DFT results

Calculations on the Br_C defect in 4H-SiC (4H polytype, C(h) site, q = +3, no phonon-carrier scattering, directionally averaged) with PBEsol (partly with r²SCAN force constants) + T-matrix and Boltzmann transport (remark: the same calculation in r2SCAN missed its lab check on dopants that give free carriers; the defect's scattering is probably a little low; rough, as it's largely extrapolated to long waves; from a small supercell, whose images affect the defect strongly) yield a 300 K lattice thermal conductivity at a defect density of 1E21 cm-3 of 59.1 W/(m·K).